Computed values

| formula | case | method | remark | In 3d core-level binding energy shift relative to the In average in the defect-free film [eV] |
|---|---|---|---|---|
| a-InGaZnO<sub>4</sub> model prepared by cooling at 3 K/ps | In atom (with a share of the trapped electrons; neighbours O at 2.17, 2.20 and 2.31 Å; nearest metal In at 3.01 Å; 1.66 Å from the defect) at an O vacancy (charge 0; the missing O was bonded to 3 In; nearest metals In at 1.7 Å, In at 2.1 Å, In at 2.4 Å, Ga at 2.9 Å and Ga at 3.5 Å) | r2SCAN ΔSCF | not checked against measurements; a learned potential made the glass | -0.17 |